Calculated properties

crystal; symmetry; functional; theoretical least direct gap [eV]; theoretical band gap with spin-orbit coupling [eV]
monoclinic ReCrRbO6; C2, monoclinic; DFT-HSE06; 2.60; 2.58